Simulation summary

formula  method  remark  distance to the nearest Rh atom (at the easiest hop's saddle) [Å]  height above the clean surface's outermost atom (at the easiest hop's saddle) [Å]  Bader charge (at the easiest hop's saddle) [e]  magnitude of its Hirshfeld spin moment (at the easiest hop's saddle) [μB]
a single Cu adatom on Rh(111) with a quarter monolayer of O  DFT-PBEsol  the added element's arrangement is assumed  2.42  0.68  0.26  0.00